Calculations on a germanium–yttrium defect pair (Ge_Al–Y_Al) in α-Al₂O₃ (R3̄c) (charge 0, spin 1/2, about C3 symmetry, nucleus: O with 3 Al at 1.84 to 1.96 Å and 1 Ge at 1.98 Å, 1.98 Å from the atom with the most spin, mean of 3 alike) with DD-PBE0 on HSE06 geometries (remark: this charge is never the stable one) yield an isotropic ¹⁷O hyperfine constant A_iso of -132 MHz, an anisotropic ¹⁷O hyperfine coupling constant b (A∥ = a + 2b) of -19.1 MHz, a nuclear quadrupole coupling constant of ¹⁷O of 2.58 MHz and a Voronoi spin population of the atom of 0.114 electrons.